LaSbS2Br2 in P21/c, #14 by r2SCAN+rVV10 => gap slope with pressure -21.7 meV/GPa, calculated gap slope with log volume 0.52 eV, calculated least direct gap slope with log volume 1.03 eV, hydrostatic bulk modulus 23.9 GPa
CoGaTeO6 in C2/c, #15 by r2SCAN+U => gap slope with pressure 14.9 meV/GPa, calculated gap slope with log volume -2.67 eV, calculated least direct gap slope with log volume -2.67 eV, log moment slope with log volume -0.03, hydrostatic bulk modulus 179 GPa
calcium nitride in C2/m, #12 by r²SCAN => gap slope with pressure 58.1 meV/GPa, calculated gap slope with log volume -4.34 eV, calculated least direct gap slope with log volume -4.70 eV, hydrostatic bulk modulus 74.8 GPa
C13H9BrN2 in P-1, #2 by r2SCAN+rVV10 => gap slope with pressure -165 meV/GPa, calculated gap slope with log volume 1.86 eV, calculated least direct gap slope with log volume 1.86 eV, hydrostatic bulk modulus 11.3 GPa
C12H10Cl2N2O6 in P-1, #2 by r2SCAN+rVV10 => gap slope with pressure -70.9 meV/GPa, calculated gap slope with log volume 1.32 eV, calculated least direct gap slope with log volume 1.31 eV, hydrostatic bulk modulus 18.6 GPa
lead zirconium titanium oxide Pb3Zr2TiO9 in P3m1, #156 by r²SCAN => gap slope with pressure -5.7 meV/GPa, calculated gap slope with log volume 0.74 eV, calculated least direct gap slope with log volume 0.40 eV, hydrostatic bulk modulus 128 GPa
nitric acid monohydrate in Pna21, #33 by r2SCAN+rVV10 => gap slope with pressure -10.0 meV/GPa, calculated gap slope with log volume 0.17 eV, calculated least direct gap slope with log volume 0.04 eV, hydrostatic bulk modulus 16.8 GPa
CuGa(SO4)2 in C2/m by r²SCAN => gap slope with pressure -219 meV/GPa, calculated gap slope with log volume 4.92 eV, calculated least direct gap slope with log volume 4.41 eV, hydrostatic bulk modulus 22.4 GPa